r²SCAN run on tetragonal Ag₃Ni₄ [I4/mmm] finished: magnetic moment = 0.38 μB/atom
HSE06 run on tetragonal Ti₂CO [I4₁/amd], (110) slab, 9.0 Å film finished: work function φ = 3.03 eV
r2SCANh run on trigonal InWO₄ [P3̄m1] finished: calculated energy band gap = 5.16 eV
GGA-PBEsol run on trigonal Ti₃HfC₂ [P3̄m1], substitutional Mn impurity at the Hf site (Mn_{Hf}), 25% Mn finished: DOS near E_F (about ±0.4 eV) = 0.856 states/eV per atom, DOS spin polarization near E_F = 0.60 %, total magnetic moment per cell = 2.042 μB, highest spin magnetic moment among all atomic sites = 1.467 μB
HSE06 run on tetragonal In₂SbBi [I4̄2d], (110) slab, 7.0 Å film finished: VBM depth below vacuum = 4.64 eV
GGA-PBEsol run on monoclinic Sn₅STe₄ [C2/m], neutral Sn-site vacancy (V_{Sn}) (site 3 of 3), 30-atom cell, from the pure elements finished: formation enthalpy = 0.77 eV
mBEEF run on trigonal Al₃AuPt₂Zr₃ [P31m], substitutional Pd impurity at the Pt site (Pd_{Pt}), 1 in 6 (remark: doubtful: it includes the strain energy of another functional's geometry) finished: ΔE_sub = 0.96 eV
HISS run on tetragonal Al₂GaLa₅ [I4/mcm] finished: DOS near E_F (about ±0.4 eV) = 0.787 states/eV per atom